Computed values

ZrTe3 (P-3m1) / r2SCAN+rVV10 / formation energy per atom -0.74 eV/atom
PrNi9Si2 (I4_1/amd) / r²SCAN / formation energy per atom -0.43 eV/atom
AuIn15O24 (C2) / HSE06 / formation energy per atom -1.51 eV/atom
Nb15MoCo16Sn16 (I-43m) / r²SCAN / formation energy per atom -0.26 eV/atom
CdZnS2 (Pmc2_1) / r2SCAN+rVV10 / formation energy per atom -0.87 eV/atom
Ra2Pa2O7 (Fd-3m) / r²SCAN / formation energy per atom -3.55 eV/atom
Ho2Pt (Pnma) / GGA-PBEsol / formation energy per atom -0.95 eV/atom
CaSn2As2 (R-3m), spin-paired calculation / r2SCAN+rVV10 / formation energy per atom -0.63 eV/atom
RbNaY2O4 (P63mc) / r²SCAN / formation energy per atom -2.97 eV/atom
ScNbN2 (P6_3/mmc) / r²SCAN / formation energy per atom -1.88 eV/atom
Hf4InBi2N2 (P63/mmc) / r²SCAN / formation energy per atom -0.95 eV/atom
BeZnGa2As2Te2 (P222_1) / r²SCAN / formation energy per atom -0.44 eV/atom
PbBi4Ge5O18 (P1) / r2SCANh / formation energy per atom -1.52 eV/atom
SrCu16Be7Si8Te32 (P-42m) / HSEsol / formation energy per atom -0.27 eV/atom
InAl7Sb8 (C2) / r2SCAN+rVV10 / formation energy per atom -0.23 eV/atom
Co3IrGe3Sb6Se3 (R3) / r2SCAN+rVV10 / formation energy per atom -0.22 eV/atom
K5Tl3O (Immm) / r2SCAN+rVV10 / formation energy per atom -0.53 eV/atom
Al2Te2S (Cc) / r2SCAN+rVV10 / formation energy per atom -0.73 eV/atom
Pd4AgHg3 (Cmmm) / r²SCAN / formation energy per atom -0.22 eV/atom
PdHfO4 (P2/c) / r²SCAN / formation energy per atom -2.03 eV/atom
Y7H2O7F5 (C2/m) / r²SCAN / formation energy per atom -3.72 eV/atom
SbO(SO4)F (P21/c) / r2SCAN+rVV10 / formation energy per atom -1.54 eV/atom
Sc3B5Sb (P-3m1) / r²SCAN / formation energy per atom -0.80 eV/atom
KNaBaO2 (P-3m1) / r2SCAN+rVV10 / formation energy per atom -1.88 eV/atom